DFT results

According to HSE06 on r2SCAN geometries, a Zn atom (neighbours O at 1.93, 2.06, 2.09 and 2.14 Å; nearest metal Zn at 2.76 Å; 2.09 Å from the defect) at an O vacancy holding one H (charge 0; as H on metal; the missing O was bonded to 2 Ga and 1 Zn; nearest metals Ga at 1.7 Å, Ga at 2.0 Å, Zn at 2.1 Å, Zn at 2.5 Å and Zn at 3.4 Å) in amorphous GaZnO_x (Ga/Zn = 1/2) (remark: not checked against measurements; a learned potential made the glass; the isotropic part lacks core polarization; this form is never the stable one in HSE06) has an a_iso(⁶⁷Zn) of 108 MHz, a ⁶⁷Zn hyperfine principal value (smallest in magnitude) of 99.0 MHz, a zinc-67 principal hyperfine parameter A of intermediate magnitude of 102 MHz and a ⁶⁷Zn hyperfine principal value (largest in magnitude) of 123 MHz.